Calculated properties

## an O vacancy with added S near the interface of amorphous HfO2 on amorphous In2O3, 2.4 Å into the amorphous In2O3 from interface 1
DFT-r2SCAN results
remark: one site in one model; a lower structure may be missing; includes a wider rearrangement of the stack; not checked against measurements
binding energy (positive if bound) relative to a free S atom (charge +2 before and after): 1.83 eV